{"formula": "tetragonal HfSbTa", "sg": "I4/mmm", "xc": "r2SCAN meta-GGA", "Hf 5d electron count per atom (filled states)": 3.2, "normalized first moment of the occupied Hf 5d projected density of states about E_F [eV]": -2.53, "Ta 5d electron count per atom (filled states)": 4.2, "normalized first moment of the occupied Ta 5d projected density of states about E_F [eV]": -2.35, "Sb 5s electron count per atom (filled states)": 1.4, "normalized first moment of the occupied Sb 5s projected density of states about E_F [eV]": -10.99}
{"formula": "Ca2Cu4ZnGa3", "sg": "P-4m2", "xc": "r2SCAN meta-GGA", "mean atoms-in-molecules (AIM) charge on Ca [e]": 1.42, "mean atoms-in-molecules (AIM) charge on Cu [e]": -0.52, "mean atoms-in-molecules (AIM) charge on Zn [e]": -0.06, "mean atoms-in-molecules (AIM) charge on Ga [e]": -0.23}
{"formula": "triclinic CeCl8CuNa2", "sg": "P-1", "xc": "r2SCAN+rVV10", "ΔE to next VB (same spin) [eV]": 0.00}
{"formula": "orthorhombic Y3Zn", "sg": "Cmcm", "xc": "r2SCAN meta-GGA", "mean atoms-in-molecules (AIM) charge on Zn [e]": -2.21}